DFT results

Q: What does PBEsol give for TmInTe2 (R-3m)?
A: The net moment is 0.36 μB/atom.

Task: estimate the PBEsol result for Sr₂UCu₂S₅ (C2/m, no. 12).
Answer: net moment 0.20 μB/atom